DFT results

Crystal & System & Method & Remark & Result \\
\hline
isolated neutral Ar–I diatomic system & different orbitals for different spins, lowest state found & scalar-relativistic r2SCAN & - & net unpaired electron count at an internuclear distance of 2.2 Å 1; net unpaired electron count at an internuclear distance of 2.4 Å 1; net unpaired electron count at an internuclear distance of 2.6 Å 1; net unpaired electron count at an internuclear distance of 2.8 Å 1; net unpaired electron count at an internuclear distance of 3 Å 1; net unpaired electron count at an internuclear distance of 3.25 Å 1 \\
isolated neutral Mg–Cd diatomic system & different orbitals for different spins, lowest state found & scalar-relativistic r2SCAN & - & net unpaired electron count at an internuclear distance of 0.5 Å 0.00; net unpaired electron count at an internuclear distance of 0.6 Å 0.00; net unpaired electron count at an internuclear distance of 0.7 Å 0.00; net unpaired electron count at an internuclear distance of 0.8 Å 2; net unpaired electron count at an internuclear distance of 0.9 Å 4; net unpaired electron count at an internuclear distance of 1.1 Å 2 \\
isolated neutral Ne–Ga diatomic system & different orbitals for different spins, lowest state found & scalar-relativistic r2SCAN & - & net unpaired electron count at an internuclear distance of 2.8 Å 1 \\
isolated neutral Ba–Ta diatomic system & different orbitals for different spins, lowest state found & scalar-relativistic r2SCAN & - & net unpaired electron count at an internuclear distance of 0.9 Å 1; net unpaired electron count at an internuclear distance of 1 Å 1; net unpaired electron count at an internuclear distance of 1.1 Å 1; net unpaired electron count at an internuclear distance of 1.2 Å 3; net unpaired electron count at an internuclear distance of 1.3 Å 3; net unpaired electron count at an internuclear distance of 1.4 Å 3 \\
isolated neutral Ar–Lu diatomic system & different orbitals for different spins, lowest state found & scalar-relativistic Hartree-Fock & unlike r2SCAN's & net unpaired electron count at an internuclear distance of 0.9 Å 3; net unpaired electron count at an internuclear distance of 1 Å 5; net unpaired electron count at an internuclear distance of 1.1 Å 5 \\
isolated neutral Cr–Co diatomic system & different orbitals for different spins, lowest state found & scalar-relativistic MP2 & less sure, as one determinant describes the pair poorly; unlike r2SCAN's & net unpaired electron count at an internuclear distance of 1.5 Å 1; net unpaired electron count at an internuclear distance of 1.6 Å 1; net unpaired electron count at an internuclear distance of 1.8 Å 5 \\
an isolated pair of neutral Pt atoms & lowest electronic state found, spin-unrestricted & scalar-relativistic r2SCAN & - & net unpaired electron count at an internuclear distance of 2 Å 2; net unpaired electron count at an internuclear distance of 2.2 Å 2 \\
an isolated pair of neutral Mg and S atoms & lowest electronic state found, spin-unrestricted & scalar-relativistic CCSD(T) & unlike r2SCAN's & net unpaired electron count at an internuclear distance of 0.125 Å 2; net unpaired electron count at an internuclear distance of 0.15 Å 2; net unpaired electron count at an internuclear distance of 0.3 Å 2 \\
isolated neutral B–Rh diatomic system & different orbitals for different spins, lowest state found & scalar-relativistic CCSD(T) & unlike r2SCAN's & net unpaired electron count at an internuclear distance of 0.2 Å 0.00; net unpaired electron count at an internuclear distance of 0.8 Å 2 \\
an isolated pair of neutral Fe and Ru atoms & lowest electronic state found, spin-unrestricted & scalar-relativistic r2SCAN & spin-contaminated, so the true ground state's may differ & net unpaired electron count at an internuclear distance of 1.2 Å 0.00; net unpaired electron count at an internuclear distance of 1.3 Å 0.00; net unpaired electron count at an internuclear distance of 1.4 Å 0.00 \\
an isolated pair of neutral Zn and Kr atoms & lowest electronic state found, spin-unrestricted & scalar-relativistic r2SCAN & - & net unpaired electron count at an internuclear distance of 3.25 Å 0.00; net unpaired electron count at an internuclear distance of 3.5 Å 0.00 \\
isolated neutral Nb–Rh diatomic system & different orbitals for different spins, lowest state found & scalar-relativistic r2SCAN & - & net unpaired electron count at an internuclear distance of 1.5 Å 2 \\
isolated neutral Mg–P diatomic system & different orbitals for different spins, lowest state found & scalar-relativistic r2SCAN & spin-contaminated, so the true ground state's may differ & net unpaired electron count at an internuclear distance of 0.35 Å 1; net unpaired electron count at an internuclear distance of 0.4 Å 1 \\
an isolated pair of neutral Be and S atoms & lowest electronic state found, spin-unrestricted & scalar-relativistic ωB97M-V & unlike r2SCAN's & net unpaired electron count at an internuclear distance of 0.07 Å 0.00 \\
isolated neutral Zn–Sb diatomic system & different orbitals for different spins, lowest state found & scalar-relativistic r2SCAN & - & net unpaired electron count at an internuclear distance of 0.8 Å 1; net unpaired electron count at an internuclear distance of 0.9 Å 1; net unpaired electron count at an internuclear distance of 1 Å 1; net unpaired electron count at an internuclear distance of 1.1 Å 1; net unpaired electron count at an internuclear distance of 1.2 Å 1; net unpaired electron count at an internuclear distance of 1.3 Å 1 \\
isolated neutral Mg–La diatomic system & different orbitals for different spins, lowest state found & scalar-relativistic r2SCAN & - & net unpaired electron count at an internuclear distance of 0.6 Å 3; net unpaired electron count at an internuclear distance of 0.7 Å 5; net unpaired electron count at an internuclear distance of 0.8 Å 5; net unpaired electron count at an internuclear distance of 0.9 Å 5; net unpaired electron count at an internuclear distance of 1 Å 5; net unpaired electron count at an internuclear distance of 1.1 Å 5 \\
isolated neutral Al–Se diatomic system & different orbitals for different spins, lowest state found & scalar-relativistic r2SCAN & the basis may hold a barely bound electron too tightly & net unpaired electron count at an internuclear distance of 0.6 Å 1 \\
isolated neutral Al–Sb diatomic system & different orbitals for different spins, lowest state found & scalar-relativistic r2SCAN & - & net unpaired electron count at an internuclear distance of 2 Å 0.00; net unpaired electron count at an internuclear distance of 2.2 Å 2; net unpaired electron count at an internuclear distance of 2.4 Å 2 \\
isolated neutral K–Bi diatomic system & different orbitals for different spins, lowest state found & scalar-relativistic r2SCAN & - & net unpaired electron count at an internuclear distance of 0.7 Å 4; net unpaired electron count at an internuclear distance of 0.8 Å 4; net unpaired electron count at an internuclear distance of 0.9 Å 2; net unpaired electron count at an internuclear distance of 1 Å 0.00; net unpaired electron count at an internuclear distance of 1.1 Å 0.00; net unpaired electron count at an internuclear distance of 1.2 Å 0.00 \\
an isolated pair of neutral Li and V atoms & lowest electronic state found, spin-unrestricted & scalar-relativistic r2SCAN & - & net unpaired electron count at an internuclear distance of 0.3 Å 2; net unpaired electron count at an internuclear distance of 0.35 Å 0.00; net unpaired electron count at an internuclear distance of 0.4 Å 0.00; net unpaired electron count at an internuclear distance of 0.45 Å 0.00; net unpaired electron count at an internuclear distance of 0.5 Å 0.00; net unpaired electron count at an internuclear distance of 0.6 Å 0.00 \\
isolated neutral Sc–Bi diatomic system & different orbitals for different spins, lowest state found & scalar-relativistic CCSD(T) & unlike r2SCAN's & net unpaired electron count at an internuclear distance of 1.5 Å 0.00 \\
an isolated pair of neutral P and Zr atoms & lowest electronic state found, spin-unrestricted & scalar-relativistic MP2 & unlike r2SCAN's & net unpaired electron count at an internuclear distance of 1 Å 1; net unpaired electron count at an internuclear distance of 1.4 Å 1; net unpaired electron count at an internuclear distance of 1.5 Å 1 \\
isolated neutral K–Ti diatomic system & different orbitals for different spins, lowest state found & scalar-relativistic r2SCAN & - & net unpaired electron count at an internuclear distance of 1.8 Å 3; net unpaired electron count at an internuclear distance of 2 Å 3; net unpaired electron count at an internuclear distance of 2.2 Å 3; net unpaired electron count at an internuclear distance of 2.4 Å 3; net unpaired electron count at an internuclear distance of 2.6 Å 3; net unpaired electron count at an internuclear distance of 2.8 Å 3 \\
isolated neutral Na–Ru diatomic system & different orbitals for different spins, lowest state found & scalar-relativistic r2SCAN & - & net unpaired electron count at an internuclear distance of 2.4 Å 3 \\